Simulation summary

Compound; Space group; System; Theory; Remark; Result
reaction Ti(CH3)2Cp2(g) + 17 AlH(CH3)2(g) → Al3Ti(s) + 2 AlCp(g) + 12 Al(CH3)3(g) + 17/2 H2(g); -; -; optB88-vdW//rev-vdW-DF2; this method missed its lab check, putting depositions too far uphill; "electronic energy change of the reaction, ΔE -5.23 eV; ΔG at 200 °C with each gas at 1 bar -6.32 eV; ΔG at 300 °C with each gas at 1 bar -6.60 eV; ΔG at 400 °C with each gas at 1 bar -6.87 eV"
diamond cubic Si; Fd-3m; Al on Si's site next to B on Si's site, net spin 0 μB at charge 0 and 1 μB at charge -1; DD-r2SCAN; such values missed their lab check; photoluminescence linewidth at 0 K for recombination of a conduction-band electron with the defect in charge state 0 0.12 eV